compound; space group; case; theory; remark; result
silicon (Si); -; Y in an interstitial position, total magnetization (μB): 2 for q = +1, 3 for q = 0; DD-r2SCAN; "the spin is unsure; such barriers missed their lab check, and real ones can be far lower"; electron capture barrier from Marcus theory (initial charge state +1) 0.19 eV
β-gallium oxide; -; Li incorporated on the Ga sublattice, Ga site with O coordination number 4 and average bond distance 1.84 Å, supercell moment 3 μB for charge +1, 2 μB for charge 0, metastable atomic arrangement for charge 0; r²SCAN; "the spin is unsure; the carrier moves to other atoms on the way, and a lower barrier may exist; from an extrapolated curve; such barriers missed their lab check, and real ones can be far lower"; electron capture barrier from Marcus theory (initial charge state +1) 1.57 eV
monoclinic HfO2; P21/c; Hg on Hf's site, net spin 1 μB at charge -1 and 0 μB at charge -2; HISS; "the carrier changes its orbital on the way; the host also self-traps holes; such barriers missed their lab check, and real ones can be far lower"; Marcus barrier height for hole trapping at the defect with charge -2 0.16 eV
β-silicon nitride; -; Sb incorporated on the N sublattice, N site with Si coordination number 3 and average bond distance 1.74 Å, supercell moment 0 μB for charge +2, 1 μB for charge +1, metastable atomic arrangement for charge +2; r²SCAN; "it has rearranged away from the named sites; one charge is never the lowest (negative U); such barriers missed their lab check, and real ones can be far lower"; "electron capture barrier from Marcus theory (initial charge state +2) 1.26 eV; classical hole capture barrier at charge +1 from the configuration coordinate diagram 0.00 eV; Marcus barrier height for hole trapping at the defect with charge +1 0.00 eV"
zinc-blende Si0.5Ge0.5; #216; Ni incorporated on the Si sublattice, chemically ordered alloy, total spin moment of 1 μ_B in the -1 charge state and 2 μ_B in the -2 charge state; r²SCAN; "the spin is unsure; other motions may carry the capture; the carrier changes its orbital on the way; such barriers missed their lab check, and real ones can be far lower"; Marcus barrier height for hole trapping at the defect with charge -2 1.11 eV
gallium nitride (GaN); -; Sc–vacancy defect pair (Sc_Ga–Vac_Ga), total magnetization (μB): 3 for q = 0, 2 for q = -1; DD-r2SCAN; "the spin is unsure; such barriers missed their lab check, and real ones can be far lower"; electron capture barrier from Marcus theory (initial charge state 0) 0.92 eV
monoclinic IGZO (InGaZnO4); #10; Sb incorporated on the Ga sublattice, ordered cations, spin moment of 1 μB in the +1 charge state and 0 μB in the 0 charge state; r²SCAN; "one charge is never the lowest (negative U); from an extrapolated curve; such barriers missed their lab check, and real ones can be far lower"; "electron capture barrier from Marcus theory (initial charge state +1) 0.12 eV; Marcus barrier height for hole trapping at the defect with charge 0 0.14 eV"
indium phosphide (InP); -; Ga incorporated on the P sublattice, total magnetization (μB): 3 for q = +1, 2 for q = 0; HISS; "the same atoms are lower as another defect; the spin is unsure; such barriers missed their lab check, and real ones can be far lower"; "electron capture barrier from Marcus theory (initial charge state +1) 0.48 eV; classical hole capture barrier at charge 0 from the configuration coordinate diagram 0.13 eV; Marcus barrier height for hole trapping at the defect with charge 0 0.07 eV"
quartz (silica); #154; Si vacancy defect, total magnetization (μB): 0 for q = -2, 1 for q = -3; DD-r2SCAN; "a lower electronic state was found; an unsure charge correction; other motions may carry the capture; one vibration describes it poorly; such barriers missed their lab check, and real ones can be far lower"; Marcus barrier height for hole trapping at the defect with charge -3 0.20 eV
4H-silicon carbide; -; O–vacancy defect pair (O_C–Vac_Si), hk pair with h on the C sublattice and k on the Si sublattice, net magnetic moment 1 μB when the charge is +1 and 2 μB when it is 0; HISS; "may be a broken-symmetry spin state; such barriers missed their lab check, and real ones can be far lower"; "electron capture barrier from Marcus theory (initial charge state +1) 2.40 eV; classical hole capture barrier at charge 0 from the configuration coordinate diagram 0.81 eV; Marcus barrier height for hole trapping at the defect with charge 0 1.00 eV"
monoclinic zirconia; #14; Ru incorporated on the Zr sublattice, total magnetization (μB): 2 for q = 0, 1 for q = -1; DD-r2SCAN; "the host also self-traps holes; such barriers missed their lab check, and real ones can be far lower"; Marcus barrier height for hole trapping at the defect with charge -1 1.46 eV